- hexagonal cadmium(II) telluride, +2% biaxial strain in the (0001) plane: r2SCAN+rVV10 electron effective mass m* 0.08 m_e; vs experiment: unstrained CdTe (zincblende, F-43m): electron mass = 0.1 m_e
- Al2GaYO6 (Cm): MACE-MPA-0 (machine-learned potential) (remark: without LO-TO splitting) top zone-centre optical mode 710 cm⁻¹
- HfW2TiO8 (P2/m): r2SCAN formation energy -2.70 eV per atom
- InAgRb2Cl6 double perovskite, -1% biaxial strain in the (001) plane: r2SCAN (remark: doubtful) hole conductivity effective mass (directional harmonic mean) 0.663 m_e